Calculated properties

N impurity at the coincidence interface of (110)-oriented Mo and (0001)-oriented Ti (one solute atom per 1.05 nm², matched at 15:14 surface cells, rotated by 0.4°, Ti strained by 1.4% and -0.6%) was studied in RPBE (remark: the same calculation in r2SCAN missed its lab check; an idealized interface, with no sites tried inside the Ti; the partner has distorted; the host has moments that may be an artifact), where its Rice-Wang change in cleavage work per impurity atom (negative when embrittling), impurity left on the Mo side of the cleaved interface equals 0.97 eV.
inverse perovskite Ca3TlN (r2SCAN structure) was studied in LAK, where its areal ballistic conductance for transport normal to the (001) plane equals 0.331 ×10¹⁵ S/m², its areal ballistic conductance for transport normal to the (110) plane equals 0.430 ×10¹⁵ S/m² and its areal ballistic conductance for transport normal to the (111) plane equals 0.496 ×10¹⁵ S/m².